NaCuIn₂Se₄ (space group Aem2, #39) by SevenNet-0+D3(BJ) (machine-learned potential) → formation energy per atom -0.53 eV/atom
uranium sesquinitride (U₂N₃) (space group P-3m1, #164) by DFT-LDA → formation energy per atom -1.57 eV/atom; vs measured: U2N3 (Ia-3): formation enthalpy = -169.4 kcal/mol, or -1.469 eV/atom (298 K, dissociation pressure)
CsUO₃Br (space group P2₁/m, #11) by LDA+SOC → atomic volume 22.0 A^3/atom
Ir₆Al₅Si (space group Cmmm, #65) by r²SCAN → min. optical phonon freq. at Γ (imag. as negative) 74.93 cm-1
LiFeBr₂I₂ (space group C2, #5) by PBEsol+SOC → calculated energy gap 0.74 eV
Co₂Cu₄AgTi (space group Pmm2, #25) by EAM (force field) → min. optical phonon freq. at Γ (imag. as negative) 60.19 cm-1
LaNi₂AsN (space group Cmcm, #63), shear strain of +4.5% between the [001] and [010] directions by r²SCAN → reflectance R at λ = 589 nm 45.19 %, index of refraction at 589 nm 2.406, optical constant k at λ = 589 nm 2.441, index of refraction at 193 nm 2.076, optical constant k at λ = 193 nm 1.367
Fr₂NaLiSe₂ (space group P-4m2, #115) by GGA-PBEsol (remark: without LO-TO splitting) → top zone-centre optical mode 272 cm-1
Mo₄Ag₃O₁₂ (space group Im-3, #204) by GGA-PBEsol → atomic volume 11.8 A^3/atom
Y2Pt4ZnGa3 (space group P-4m2), -3.6% uniaxial strain along [110], other dimensions held by r²SCAN → average distance from each atom to its closest neighbor 2.579 Å, minimum first-shell distance around Y 2.994 Å, distance from Y to its farthest first-shell neighbor 3.425 Å
Mg₂Fe₁₀As₃P (space group C2, #5) by MACE-MPA-0 (machine-learned potential) (remark: doubtful: it relaxed to a cell whose proportions differ from the given one's by over 8%) → B_0 100 GPa
CuInOTe (space group P4/nmm) by HSE → calculated energy gap 0.00 eV
Zr3NbMg2C2 (space group P-3m1), P3m1 order with 0% unlike pairs by DFT-LDA → mean density of states in a window of roughly ±0.4 eV centred on E_F 0.721 states/eV per atom
Fe5Al2C3 (space group R-3m) by PBEsol+DMFT → maximum PM-phase persistent d-shell moment 1.020 Bohr magnetons, largest equal-time local magnetic moment of any d shell 1.924 Bohr magnetons, QP mass enhancement 2.104
HfTiIr4Zn2 (space group P4/mmm), P4/mmm order with 100% unlike pairs by OFR2 → mean density of states in a window of roughly ±0.4 eV centred on E_F 0.239 states/eV per atom
Pb₅SnZnSe₇ (space group R3m, #160), ε_[0001] = -1%, uniaxial by GFN1-xTB (tight binding) → atomic volume 24.9 A^3/atom
C8H8BrNO2 (space group P21) by HSE06+D3(BJ) → calculated energy gap 3.29 eV
Hf₃Ge₂ (space group P4/mbm, #127), external pressure of 10 GPa by rSCAN → mean density of states in a window of roughly ±0.2 eV centred on E_F 0.608 states/eV per atom
NbPt₂ (space group Immm, #71) by r²SCAN → mean density of states in a window of roughly ±0.2 eV centred on E_F 0.523 states/eV per atom, average band velocity magnitude at E_F 6.428 10⁵ m/s
Ta5W4Mo (space group P4/mmm) by r2SCAN+SOC → mean density of states in a window of roughly ±0.2 eV centred on E_F 0.701 states/eV per atom
monoclinic benzene (C₆H₆) (space group P2₁/c, #14), (001) in-plane biaxial strain of -3% by HSE06+D3 → average electron effective mass 1.51 mₑ
gadolinium niobate (GdNbO₄) (space group I4₁/a, #88) by v2-sregTM → largest single-site spin moment (m_max) 6.792 Bohr magnetons
Ba₂TiSnO₆ (space group P4/mmm, #123), at the lattice parameters of Ba₂ZrSnO₆ by GGA-PBEsol → B_0 112 GPa
FePd2Ag (space group P4/mmm) by r2SCAN+rVV10 (remark: doubtful: it relaxed to a cell whose proportions differ from the given one's by over 8%) → mean density of states in a window of roughly ±0.2 eV centred on E_F 0.411 states/eV per atom, average band velocity magnitude at E_F 5.549 10⁵ m/s, spin polarization P close to the Fermi level -46.36 %, largest single-site spin moment (m_max) 3.400 Bohr magnetons
WCr₂PtC (space group P4/mmm, #123), (001) in-plane biaxial strain of -0.5% by HSE → calculated energy gap 0.00 eV
LuTaO4 (space group I41/amd) by vdW-DF-C09 → hole eff. mass (directional harmonic avg.) 1.540 mₑ
Al2SiO5 (space group Pnnm), at 16 GPa by GGA-PBEsol → average electron effective mass 0.47 mₑ
MoPd4Au3 (space group I4/mmm) by r²SCAN → density 14.50 g cm⁻³, average distance from each atom to its closest neighbor 2.769 Å, lattice parameter along the a axis 3.995 Å, cell length c 15.96 Å, average Mo-site bond length (12 nearest neighbors) 2.775 Å
Sr₂Mo₃O₈ (space group C2/m, #12) by rMS-RPBEl → reflectance R at λ = 589 nm 22.80 %, index of refraction at 589 nm 2.038, optical constant k at λ = 589 nm 1.153, index of refraction at 193 nm 2.424, optical constant k at λ = 193 nm 0.723
ZnTiGa₂ (space group P4/mmm, #123), at the lattice parameters of MgTiGa₂ by TM → mean density of states in a window of roughly ±0.2 eV centred on E_F 0.311 states/eV per atom, average band velocity magnitude at E_F 6.486 10⁵ m/s
PbLaAgS₂Se (space group Cmcm, #63) by AM05 (remark: doubtful: it includes the strain energy of another functional's geometry) → formation energy per atom -1.04 eV/atom
Ca₂Au₅Al₂ (space group P4/mmm, #123), (100) in-plane biaxial strain of -0.5% by BLYP (remark: doubtful) → mean density of states in a window of roughly ±0.2 eV centred on E_F 0.478 states/eV per atom